Simulation summary

r2SCAN shifted to the HSE06 gap gives Fe2Nd2O3Se2 (#139) a real part of the refractive index at 589 nm with the electric field perpendicular to c of 2.49 and a n (E ∥ c, λ = 589 nm) of 2.29.